Simulation summary

crystal  symmetry  system  theory  remark  A(¹¹B) principal value (smallest in magnitude) [MHz]  principal ¹¹B hyperfine coupling constant with the second-largest absolute value [MHz]  largest-magnitude principal value of the ¹¹B hyperfine tensor [MHz]  core-polarization contribution to the ¹¹B isotropic hyperfine coupling constant [MHz]
BN  F-43m  Co on B's site, charge +1, spin 1/2, about Cs symmetry, nucleus: B with 4 N at 1.55 to 1.56 Å, 2.64 Å from the atom with the most spin, mean of 2 alike  HSE06  in a test radical the isotropic part was over 25% off the all-electron value  4.73  4.93  8.82  -0.53